DFT results

## orthorhombic Sr3Ca3Au2Hg2 (Amm2, no. 38)
DFT (PBEsol) results
density of states within about 0.4 eV of the Fermi level: 0.667 states/eV per atom

## cubic FeCo3 (Pm-3m, no. 221), (111)-oriented surface, film thickness 4.0 Å
DFT (PBEsol) results
density of states within about 0.2 eV of the Fermi level: 1.426 states/eV per atom
spin polarisation near the Fermi level: -69.40 %
largest spin moment on one atom: 2.654 μB

## trigonal HfZrTiN3 (P3m1, no. 156), neutral vacancy on the N sublattice (next to 3 Ti and 3 Zr), 24-atom cell, chemical potentials of the pure elements
DFT (PBE) results
remark: doubtful: it includes the strain energy of another functional's geometry
formation energy: 3.00 eV

## Ti6NbMoCo16 (I-42m)
SevenNet-l3i5 (machine-learned potential) results
volume: 12.3 Å³ per atom

## cubic HfRh3 (Pm-3m, no. 221), neutral vacancy on the Rh sublattice, Rh-rich environment, 32 atoms per supercell
TPSS results
remark: doubtful: it includes the strain energy of another functional's geometry
formation energy: 3.01 eV

## Mg2AlIn (P2/m), neutral Al interstitial, 32-atom cell, from the pure elements
DFT (PBEsol) results
remark: doubtful
formation energy: 1.05 eV

## rhombohedral SrSi2 (strontium disilicide) (R-3m, no. 166), (11-20)-oriented surface, film thickness 3.9 Å
PW91 results
work function: 2.55 eV

## monoclinic Cu2GeSe3 (copper germanium selenide) (Cm, no. 8), In-on-Ge substitution, substituted fraction x = 1/5
DFT (PBE) results
substitution energy: -0.70 eV